r2SCAN predicts that Ru2RhNiAl4 [No. 99] has an E_form of -0.8 eV atom⁻¹. LDA gives CsSnBiBr6 [P-31c] (remark: doubtful: it includes the strain energy of another functional's geometry) a ΔE vs. P312 order of -0.054 meV per atom. r²SCAN+rVV10 gives BaPbAsCl [No. 25] a density of 5.823 g/cm3, a mean NN distance of 2.997 Å, a unit cell dimension a of 4.408 Å, a cell parameter along the b axis of 6.354 Å, a length of lattice vector c of 4.631 Å and a mean As-site bond distance (CN = 2) of 2.830 Å. r²SCAN+rVV10 predicts that Ag4InSn2Sb [No. 25] has a near-Fermi-level density of states (DOS, window half-width ≈ 0.2 eV) of 0.344 states/eV per atom. PET-OMAD-S+D3(BJ) (machine-learned potential) predicts that BiGaTeO6 [P312] has a minimum optical phonon frequency ω_min at the Γ point (imaginary modes negative) of 103.0 cm^-1. vdW-DF3-opt2 predicts that CrAl12 [Im-3] has a near-Fermi-level density of states (DOS, window half-width ≈ 0.4 eV) of 0.409 states/eV per atom. HSE06+D3 predicts that SnPt4S3Se7 [No. 156] (ε_biax = -1.5% in the (0001) plane) has a cell volume per atom of 21 A^3/atom. rMGGAC predicts that VSn3Se8 [No. 164] has a net magnetization of 0.1 Bohr magnetons per atom.